Calculated properties

HgSbP (R3m) by PBEsol => E_form 0.13 eV atom⁻¹
La2Rh4FeAs3 (P-4m2) by revTPSS (remark: doubtful: it includes the strain energy of another functional's geometry) => E_form -0.84 eV atom⁻¹
Zr2Ir2InAl (P-6m2) by LDA (remark: doubtful: it includes the strain energy of another functional's geometry) => E_form -0.64 eV atom⁻¹
Rh4CoAl5 (P4/mmm) by r2SCAN => E_form -1.04 eV atom⁻¹
CaTaNbCo3 (I4/mmm) by r2SCAN (remark: doubtful: it includes the strain energy of another functional's geometry) => E_form -0.01 eV atom⁻¹
TlGaF6 (R-3) by RPA@r2SCAN => E_form -2.32 eV atom⁻¹
Gd2Zn2Cu (C2/m) by PET-OMat-S (machine-learned potential) => E_form -0.31 eV atom⁻¹
LaCoSn (P4/nmm) by PBEsol => E_form -0.49 eV atom⁻¹
Ti2NbMo5 (P4/mmm) by r2SCAN => E_form -0.09 eV atom⁻¹
TaRh3B (Pm-3m) by r2SCAN => E_form -0.29 eV atom⁻¹
ZrTa3Pt2Ge4 (P1), P1-type order, 50% pairs of dissimilar atoms by PET-OMAD-S (machine-learned potential) => E_form -0.48 eV atom⁻¹
Zr2InTe4 (P2/m) by SG4 (remark: doubtful: it includes the strain energy of another functional's geometry) => E_form -0.70 eV atom⁻¹